Calculated properties

formula & case & functional & remark & D(0 K) [eV] \\
\hline
gas-phase dissociation InH3(py)⁺ (in loosely held pieces) → InH2(py)⁺ + H & py: pyridine & ωB97M-V//ωB97X-D3(BJ) & not checked against measurements & 0.91 \\